Calculations on C₁₄H₂₀N₂O₂S in No. 4 with r2SCAN with spin–orbit coupling yield a valence-band spin-splitting energy of 0.00 meV and a SOC-induced conduction-band spin splitting of 0.00 meV.

Calculations on NaHfO(PO₄) in No. 15 with r2SCAN with spin–orbit coupling yield a valence-band spin-splitting energy of 0.00 meV, a valence-band spin-splitting strength α_v of 0.00 eV Å, a SOC-induced conduction-band spin splitting of 0.00 meV and a spin-splitting coefficient α_CB of 0.00 eV Å.

Calculations on Cs₄CaCd₃Cl₁₂ in No. 229 with r2SCAN with spin–orbit coupling yield a valence-band spin-splitting energy of 0.00 meV, a valence-band spin-splitting strength α_v of 0.00 eV Å, a SOC-induced conduction-band spin splitting of 0.00 meV and a spin-splitting coefficient α_CB of 0.00 eV Å.

With r2SCAN with spin–orbit coupling, we obtain for Y₂SiBr₂ in No. 166 a valence-band spin-splitting energy of 0.00 meV, a valence-band spin-splitting strength α_v of 0.00 eV Å, a SOC-induced conduction-band spin splitting of 0.00 meV and a spin-splitting coefficient α_CB of 0.00 eV Å.